Calculated properties

Within LAK with a full core hole on r²SCAN geometries, an O atom (neighbours Ga at 1.83 Å (which has 4 O), Ga at 1.93 Å (5 O), Ga at 1.99 Å (5 O); 2.71 Å from the defect) at an O vacancy (charge +2; the missing O was bonded to 1 In and 2 Ga; nearest metals In at 2.0 Å, Ga at 2.7 Å, Ga at 3.0 Å, Ga at 3.2 Å and Ga at 3.7 Å) in low-density a-InGaZnO4 (ρ = 4.75 g/cm³) (convolved with a 1 eV broadening function, energies calibrated on the observed peak of ZnO) (remark: such values missed their lab check; a learned potential made the glass; includes a lasting rearrangement of the glass) is found to have an O K-edge absorption onset at a cross section of 0.25 Mb of 532.08 eV, a normalized first moment of the O K-edge XAS spectrum over 528–548 eV of 538.86 eV, an energy of the 1st of 4 peaks in the oxygen K-edge X-ray absorption spectrum of 534.9 eV, an O K-edge absorption peak energy (2nd of 4 peaks) of 537.0 eV, an O K-edge absorption peak energy (3rd of 4 peaks) of 540.4 eV and an O K-edge XANES peak energy (peak 4 of 4) of 546.0 eV.